At the HSE06@PBE level, a two-dimensional (2D) nanosheet of ZrS2 (lattice parameters set to SnS2 values) shows an E_vac − E_CBM of 4.8 eV.

At the rev-vdW-DF2 level, AlGa3Se3S (P3m1) (biaxial ε_∥ = +0.75%, (0001) plane) shows a strain energy of 0.759 meV/atom and a direction-averaged in-plane stress σ_ip (positive for tension) of 0.830 GPa.

According to PET-OMat-S (machine-learned potential), Sn2InCu4Sb (I4/mmm) has a lowest zone-centre optic mode frequency (negative when imaginary) of -69.83 cm^-1.

At the HSE06 level, TlCs2As (Amm2) shows a calculated minimum direct energy gap of 0.700 eV and a harmonic average of the effective mass of holes over crystal directions of 1.786 mₑ.

According to HSE06, SrBaNaO6At (F-43m) has an average electron effective mass of 0.46 mₑ.

At the LDA level, anti-ReO3-type Na3N shows a bulk modulus K of 26 GPa.

According to TPSS, NiAs-type MgTe (P63/mmc) (+4.5% biaxial strain in the (0001) plane) has a harmonic average of the effective mass of holes over crystal directions of 0.262 mₑ, a strain energy of 31.27 meV/atom and a direction-averaged in-plane stress σ_ip (positive for tension) of 3.919 GPa.

At the PET-OMat-S (machine-learned potential) level, Al3Te4 (C2/m) shows a G_VRH of 18.22 GPa, a Hill Young's modulus E_H of 47.30 GPa, a Poisson's ratio ν_H in the Hill approximation of 0.298, a speed of sound (longitudinal, polycrystalline) of 3.504 km s⁻¹, an isotropic aggregate V_S of 1.879 km s⁻¹ and an elastic Debye temperature θ_D of 207.7 K.

At the PBEsol level, Zn2Mg4Ba3Sb6 (P31m) shows a harmonic average of the effective mass of holes over crystal directions of 0.175 mₑ.

According to PBEsol, Rb2CaBr4 (I4/mmm) has a mean high-frequency relative permittivity of 2.793, a polarization-averaged long-wavelength refractive index of 1.671 and a n_e − n_o of -0.004.

At the r²SCAN level, AgMn2 (I4/mmm) (remark: not the ground state) shows an enthalpy of formation of 0.1 eV/atom.

At the PBEsol level, Ag9NTe3 (Pm-3m) shows an enthalpy of formation of 0.3 eV/atom.

At the PBEsol+DMFT level, AuV4AsO2 (P-6m2) (lattice parameters set to Ti4AuAsO2 values) shows a long-time d-shell moment in the paramagnet (maximum over sites) of 0.899 μB, a maximum instantaneous local moment of a d shell of 2.091 μB and an effective mass enhancement of 1.841.

According to HSE06, GaAlAu4Y6 (Cmmm) has a calculated electronic band gap of 0.0 eV.

According to LDA, BiBaO3 (Pm-3m) (P = 2 GPa) has a bulk modulus K of 134 GPa. Experimentally, BiBaO3 (C2/m) has a bulk modulus of 157 GPa (high-pressure X-ray diffraction).

According to r²SCAN, CsGeO6Cl (P312) (uniaxial strain ∥ [11-20]: +1.6%, transverse dimensions constant) has an average electron effective mass of 0.74 mₑ.